Simulation summary

Compound	Case	Method	Remark	Result
the reaction SiH2Cl2* → SiH2Cl* + Cl* on Si-terminated MnP-type RhSi(011) (axes b < a < c) precovered with 8.8 Cl per nm²	1.58 nm² cell	optB88-vdW//rev-vdW-DF2	not checked against measurements; the layer rearranges into a higher form than its reference, and a lower one may exist; an adsorbed state may be short-lived	reaction energy E_rxn, non-interacting separate adsorbates 0.23 eV
Si(100)-(2×1), with one F on each dimer atom	etch step (*Ge)2(*SiF)SiF + F(g) → Si-F-Si, with the radical bridging the two atoms whose bond has parted (F• breaking the Si-Si dimer bond; Ge in place of two of the site's Si neighbours), 1.18 nm² cell	HSE06-D3(BJ)//r2SCAN+rVV10	not checked against measurements; the product isn't quite the equation's	energy of reaction at the most stable site found, referenced to the separated reactants -3.84 eV
CHCCHCHCHO* + O* → CHCCHCHCO* + OH* step on the (111) surface of Pt	-	RPBE//rev-vdW-DF2	not checked against measurements	reaction energy E_rxn, non-interacting separate adsorbates -0.92 eV
otherwise clean InAs(110)	reaction C2H5* + H* → C2H6(g) (recombinative desorption) at two top atoms that face each other across a trough (In-C2H5 and As-H), 1.57 nm² cell	ωB97M-V//r2SCAN+rVV10	not checked against measurements	energy of reaction to the separated products -0.78 eV; ΔE_rxn (adsorbed products, before desorption) -1.10 eV; ΔE_des of the gaseous product 0.32 eV